Computed values

Within r²SCAN, orthorhombic ZrAuB in Cmcm, No. 63 is found to have an absorption of a small sphere in water (400 to 700 nm) of 13 μm²/μm³ and an absorption of a small sphere in water (700 to 1350 nm) of 5.3 μm²/μm³.
Within r²SCAN, tetragonal SrLaAu<sub>2</sub> in P4/mmm, No. 123 is found to have an absorption of a small sphere in water (400 to 700 nm) of 38 μm²/μm³ and an absorption of a small sphere in water (700 to 1350 nm) of 7.3 μm²/μm³.